Simulation summary

compound, space group, system, functional, result, experimental value
BaY2O3, C2/m, -, GGA-PBEsol, volumetric mass density 6.538 g/cc; average nearest-neighbor distance 2.396 Å; lattice parameter a 6.020 Å; lattice parameter b 3.471 Å; cell parameter along the c axis 8.827 Å; lattice angle β of the conventional cell 90.04 degrees, -
VCu2Pd, I4/mmm, -, GGA-PBEsol, computed energy gap 0.00 eV, -
WVO₄, "Imm2, #44", -, GGA-PBEsol, net magnetization 0.34 μ_B/atom, -
B₂BrI₅, "Pm, #6", at 4 GPa, HSE06+D3, computed energy gap 3.04 eV, -
Ta2Pb, I4/mmm, -, HSE, softest optical mode frequency at q = 0 (negative if unstable) 122.9 cm⁻¹, -
zinc-blende CdS, F-43m, +1% biaxial strain in the (110) plane, r²SCAN, softest optical mode frequency at q = 0 (negative if unstable) 224.4 cm⁻¹, -
γ′-TiNi₃, -, -, r²SCAN, ΔEf -0.45 eV per atom, TiNi3 (P63/mmc): formation enthalpy = -138.8 kJ/mol (298 K)
Sr₂AlO₃H, "I4mm, #107", "+3% biaxial strain in the (110) plane, other dimensions held", HSE, computed energy gap 5.20 eV, -